DFT results

| crystal | symmetry | system | expt. | theory | calculated smallest direct gap [eV] |
|---|---|---|---|---|---|
| Ge4SSe3 | Pm | - | - | LDA | 0.857 |
| La3AlO6 | R-3 | - | - | PBE | 3.994 |
| ZrO2 | P42/nmc | - | ZrO2 (tetragonal, P42/nmc): smallest direct gap 5.87 eV (film, nanostructure, 5 nm layers in Al2O3 nanolaminate, Al2O3 absorption subtracted, optical transmission and reflection) | GW (G0W0 from LDA) | 5.798 |
| CdMg3O4 | P3m1 | - | - | r2SCAN | 1.641 |
| LiNbO3-type lithium tantalate | - | (0001) in-plane biaxial strain of +1% | unstrained LiTaO3 (R3c): smallest direct gap 4.9 eV (298 K) | PBE0@PBE | 6.247 |
| BaPO3 | P21/c | - | - | HSE06@PBE | 6.677 |
| BaPbHf2O6 | P4/mmm | at 5 GPa | - | GW (G0W0 from PBEsol) | 4.373 |
| Al2AgCuCl8 | P-4 | - | - | HSEsol | 4.323 |
| WMoSe2Te2 | Cm | -2.4% uniaxial strain along [010] | - | rev-vdW-DF2 | 0.920 |
| Ta2NbVO10 | Pmm2 | - | - | PBE0 | 3.688 |
| 8H-zinc sulfide | P63mc | uniaxial strain ∥ [0001]: +1.5% | unstrained ZnS (8H, P63mc): band gap 3.83 eV | HSE06@PBE | 3.083 |
| GaAlN2 | P3m1 | - | - | HSE06 | 4.216 |